ZnYPO in R3̄m, No. 166 by HSE06+SOC -> undoped Seebeck coefficient α at 900 K (scattering rate ∝ DOS) 607 μV K⁻¹
Ga₂AuBaSi in Imm2, No. 44 by r2SCAN -> absolute value of eQV_zz/h at the gold nucleus 179 MHz, frequency of the uppermost Au NQR line 102 MHz
Ba2CoN2 in I4/mmm by r2SCAN shifted to the HSE06 gap -> calculated E_onset − Eg 0.31 eV, direct-transition absorption onset at α = 10 × 10⁴ cm⁻¹ 2.49 eV, 589 nm absorption coefficient due to k-conserving transitions 0.42 per μm, ideal solar cell efficiency η (thickness L = 0.5 μm, direct absorption) 18.0 %
Ir₂NbTi₅ in P4̄m2, No. 115 by r2SCAN -> absolute value of eQV_zz/h at the iridium nucleus 86.1 MHz, frequency of the uppermost Ir NQR line 43.0 MHz
Cu2SnS3 in Cc, on the HSE06 structure by G0W0 from HSE06 -> calculated direct gap Eg^dir 0.98 eV
VTa₂Te₂Se₄ in P3m1, No. 156 by r2SCAN+SOC -> orbital contribution to the V magnetic moment with spins oriented along the a axis 0.031 μB
In₃Pt₂Sr in Cmcm, No. 63 by r2SCAN -> principal component of the electric field gradient at the platinum site -8.43 ×10²¹ V/m², asymmetry parameter η of the Pt EFG tensor 0.05
Ba₇IrB₆O₁₈ in R3̄, No. 148, Ir-193 Moessbauer spectrometry by r2SCAN -> quadrupole splitting ΔEQ of Ir -5.32 mm/s, principal component of the electric field gradient at the iridium site -32.6 ×10²¹ V/m², asymmetry parameter η of the Ir EFG tensor 0.59
AgCdAlTe3 in Cm by r2SCAN+rVV10 and r2SCAN -> h⁺ polaron eff. mass 0.70 m0
AgC₁₂N₂H₈Cl in C2, No. 5 by GW (G0W0 from r2SCAN) -> calculated electronic band gap 3.8 eV
R-niobium(V) oxide by r2SCAN -> root-mean-square displacement of Nb along one axis at 298 K 0.061 Å, root-mean-square displacement of O along one axis at 298 K 0.094 Å
zinc silicon arsenide (ZnSiAs₂) in R3m, No. 160 by r2SCAN -> rms displacement of Zn along c at 298 K 0.118 Å, u_rms of Zn perpendicular to c at 298 K 0.115 Å, rms displacement of Si along c at 298 K 0.094 Å, u_rms of Si perpendicular to c at 298 K 0.092 Å, rms displacement of As along c at 298 K 0.092 Å, u_rms of As perpendicular to c at 298 K 0.098 Å
LaRhIrAs2 in P4/nmm by r2SCAN -> principal component of the electric field gradient at the iridium site -4.81 ×10²¹ V/m², asymmetry parameter η of the Ir EFG tensor 0.00, absolute value of eQV_zz/h at the iridium nucleus 94.8 MHz, frequency of the uppermost Ir NQR line 47.4 MHz
Sn₅SeS₄ in C2/m, No. 12, valence-band holes by r2SCAN+SOC (remark: The undoped crystal's own electrons and holes change the coefficient by 10 μV/K or more up to 10¹⁹ per cm³ at 300 K, up to 10²⁰ at 600 K and up to 10²⁰ at 900 K, and the second set's often at heavier doping and lower temperature too. Those values, of which some even have their sign reversed, hang on the gap, and on giving electrons and holes the same relaxation time. r2SCAN usually makes a gap too narrow. HSE06 gives these bands a gap of 0.13 eV) -> (PF/τ)_max (600 K) 58 ×10¹⁰ W/(m K² s), (PF/τ)_max (900 K) 100 ×10¹⁰ W/(m K² s)
In₃Bi₂S₇ in Cmc2₁, No. 36 by r2SCAN+rVV10 -> root-mean-square displacement of Bi along one axis at 0 K 0.039 Å, root-mean-square displacement of In along one axis at 0 K 0.046 Å, root-mean-square displacement of S along one axis at 0 K 0.059 Å
IrVTi₂ in Ama2, No. 40 by r2SCAN -> principal component of the electric field gradient at the iridium site -3.82 ×10²¹ V/m², asymmetry parameter η of the Ir EFG tensor 0.49